Simulation summary

compound & system & functional & remark & transition level below conduction band (+2/0, between each charge's most stable site) [eV] \\
\hline
oxygen vacancy (V_O) in low-density amorphous InGaZnO4 (ρ = 5.24 g/cm³) & independent structural model 8 with 168 atoms & DD-PBE0 & a learned potential made the glass; not checked against measurements; corrected for the glass's own relaxation & 0.45 \\